DFT results

With DFT-r2SCAN, we obtain for VFe4Ir [C2/m] a plasma frequency of 4.48 eV, a Fermi velocity vF (rms) of 4.13 ×10⁵ m/s, a ρλ of 11.0 ×10⁻¹⁶ Ω m², a minimum plasma frequency of 4.38 eV, an ωp,max of 4.67 eV and a resistivity scaling figure of merit ρλ for the best axis of 9.97 ×10⁻¹⁶ Ω m².
Calculations on ScNiIrSi3 [I4/mmm] with DFT-r2SCAN yield a plasma frequency of 3.57 eV, a Fermi velocity vF (rms) of 4.65 ×10⁵ m/s, a ρλ of 18.5 ×10⁻¹⁶ Ω m², a minimum plasma frequency of 2.87 eV, an ωp,max of 3.88 eV and a resistivity scaling figure of merit ρλ for the best axis of 15.7 ×10⁻¹⁶ Ω m².